Calculated properties

Crystal & Space group & Case & Theory & Remark & Result \\
\hline
CdSnPAs & I212121 & -2% biaxial strain in the (100) plane & hybrid DFT (HSE06) & - & volume per atom 26.4 Å³ per atom \\
InBP₂ & Pmc2₁ & - & MS1 & - & hole eff. mass (directional harmonic avg.) 0.319 m₀ \\
Mo₃W₂Ru & P4/mmm & - & WC & doubtful: it includes the strain energy of another functional's geometry & heat of formation 0.12 eV/atom \\
AgCuAlTe3 & P1 & - & hybrid DFT (HSE06) & - & calculated energy band gap 0.00 eV \\
CdYAsSe & R3m & - & hybrid DFT (HSE06) & - & calculated lowest direct band-gap energy E_dir 2.359 eV \\
Ta₂CrRh₉ & P-3m1 & - & PET-OMat-S (machine-learned potential) & - & elastic constant C44 131.7 GPa; Poisson's ratio from the Hill-averaged bulk and shear moduli 0.243; polycrystalline P-wave velocity 5.809 km/s; transverse elastic wave velocity in the polycrystal 3.382 km/s; Debye temperature from elastic constants 459.5 K \\
La₂PdAgGe₂ & P-6m2 & - & vdW-DF-cx & - & calculated energy band gap 0.00 eV \\
InPS₂Se₂ & P1 & - & hybrid DFT (HSE06) & - & heat of formation -0.40 eV/atom \\